Calculated properties

At the optB88-vdW//rev-vdW-DF2 level, CH2NH adsorbed on Co/Si-terminated CoSi(100) (remark: the same calculation in rev-vdW-DF2 missed its lab check) shows an adsorption energy (negative if bound) of -1.91 eV and a formation energy (against CH4(g), NH3(g) and H2(g)) of 0.43 eV. According to scalar-relativistic LDA, a two-atom system of uncharged K and Xe in free space (lowest electronic state found, relative to the separate atoms) (remark: not checked against measurements) has an interaction energy (3.25 Å apart) of 0.048 eV, an interaction energy (3.5 Å apart) of -0.013 eV and an interaction energy (3.75 Å apart) of -0.037 eV. According to transition-state theory on rev-vdW-DF2//r2SCAN+rVV10 (no better than guessing on published processes), the initial uptake of isopropoxodimethylaluminium after the inhibitor acetic acid (100 Pa; a layer with a one-molecule gap in each cell wherever it stays) on bare Ru(0001) versus amorphous Al2O3 with 7.2 OH per nm² (precursor at 10 Pa) (remark: this method missed its lab check on sticking probabilities; first steps on ideal surfaces, not a film's selectivity; one patch of a glass that a learned potential made; the limits are for a further step that takes 1 s or no time; the slab has a lower form; this approach missed its lab check on selectivity; uptake on Al2O3 may be too low; uptake on Ru(0001) may be too low) has a lower limit of log10 of the uptake rate on Ru(0001) over that on Al2O3 (350 °C) of 3.5 and a upper limit of log10 of the uptake rate on Ru(0001) over that on Al2O3 (350 °C) of 5.4. According to PBEsol on rescaled r2SCAN geometries, H trapped at a vacancy of V in VSi2 (space group P6222) (H next to 1 V and 2 Si, including the vacancy's formation, H taken from H2 gas, removed V referred to the pure element) (remark: not checked against measurements) has a solution energy (without zero-point energy) of 3.49 eV and a solution energy (with zero-point energy from r2SCAN) of 3.55 eV.